Computed values

r2SCAN+D3(BJ) gives a Cu atom occupying a Cd lattice site in CdMg₄O₅ (No. 87) (site fraction 1/4) a substitution energy of 0.8 eV.
PBEsol gives Ni on a lattice site in hcp Co (site fraction 1/36) a substitution energy of -0.1 eV.
vdW-DF gives a Ga atom occupying a Sn lattice site in SnGeSe₄ (No. 164) (site fraction 1/4) (remark: doubtful: it includes the strain energy of another functional's geometry) a substitution energy of 0.4 eV.
r2SCAN+rVV10 predicts that a Co atom occupying a Pt lattice site in Pt₂Ti₂SiGe (No. 115) (site fraction 1/8) (remark: doubtful: it includes the strain energy of another functional's geometry) has a substitution energy of 1.5 eV.
SCAN predicts that an As atom occupying a Te lattice site (site 2 of 3) in Mo₂STe₃ (No. 156) (site fraction 1/12) (remark: doubtful: it includes the strain energy of another functional's geometry) has a substitution energy of 0.7 eV.
vdW-DF-C09 gives a Lu atom occupying a La lattice site in Li₃Mn₂La (No. 191) (site fraction 1/6) (remark: doubtful: it includes the strain energy of another functional's geometry) a substitution energy of 0.1 eV.
r²SCAN gives a Sn atom occupying an Al lattice site in C15 Al₂Ca (No. 227) (site fraction 1/16) a substitution energy of -0.2 eV.
LDA gives Si substituting for Ga (next to 4 As) in Ga3Al2P3As2 (Cm) (1 in 9) a substitution energy of 1.4 eV.
LDA predicts that a Br atom occupying an I lattice site in a sheet of ZnI₂ (site fraction 1/24) (remark: doubtful: it includes the strain energy of another functional's geometry) has a substitution energy of -0.4 eV.
MACE-MPA-0 (machine-learned potential) predicts that a Cr atom occupying a vanadium lattice site in VWS₂Te₂ (No. 187) (site fraction 1/4) (remark: doubtful: it includes the strain energy of another functional's geometry) has a substitution energy of 0.8 eV.
PBE predicts that a Si atom occupying a P lattice site (next to 1 B) in Al₃B₂P₂As₃ (No. 160) (site fraction 1/6) has a substitution energy of 2.2 eV.
PET-MAD-S 1.6 (machine-learned potential) gives an As atom occupying a Si lattice site in epsilon-FeSi-type NiSi (site fraction 1/16) a substitution energy of 1.3 eV.
PBE predicts that C substituting for Ge in PbGe (F-43m) (1 in 16) has a substitution energy of 2.9 eV.
PBE gives a Ta atom occupying a Nb lattice site in a sheet of WNbS₄ (site fraction 1/6) (remark: doubtful: it includes the strain energy of another functional's geometry) a substitution energy of 0.1 eV.
PBE gives a Ni atom occupying a Rh lattice site in Al₄CuRh (No. 97) (site fraction 1/4) (remark: doubtful: it includes the strain energy of another functional's geometry) a substitution energy of 0.8 eV.
PET-OMAD-S (machine-learned potential) predicts that an In atom occupying a Pd lattice site in L10 PdZn (No. 123) (site fraction 1/16) has a substitution energy of 1.6 eV.
PBE+D3(BJ) predicts that a Si atom occupying a Ga lattice site in β-GaSe (site fraction 1/16) (remark: doubtful) has a substitution energy of 1.6 eV.
PBE gives a Mn atom occupying a Zr lattice site (site 1 of 2) in TiZr₂HfSi₄ (No. 6) (site fraction 1/8) a substitution energy of 2.3 eV.
PBE gives a B atom occupying a Si lattice site (site 2 of 2) in Ge₃Si₃N₈ (No. 5) (site fraction 1/6) (remark: doubtful: it includes the strain energy of another functional's geometry) a substitution energy of 2.7 eV.
MACE-MPA-0 (machine-learned potential) predicts that a Ge atom occupying a Ga lattice site in BiGaPt₆ (No. 123) (site fraction 1/4) has a substitution energy of 0.7 eV.
optB88-vdW predicts that a Se atom occupying a P lattice site (site 1 of 2) in In₂AsP (No. 115) (site fraction 1/6) (remark: doubtful: it includes the strain energy of another functional's geometry) has a substitution energy of 0.0 eV.
PBE gives a P atom occupying a C lattice site in ZrHfCN (No. 160) (site fraction 1/7) a substitution energy of 1.2 eV.
r²SCAN predicts that an In atom occupying a Ga lattice site (4-fold site) in inverse spinel Ga₂MgO₄ (No. 74) (site fraction 1/16) has a substitution energy of 1.0 eV.
MACE-MPA-0 (machine-learned potential) gives a Hf atom occupying a Ta lattice site in Co₆NbTa (No. 123) (site fraction 1/4) a substitution energy of 0.1 eV.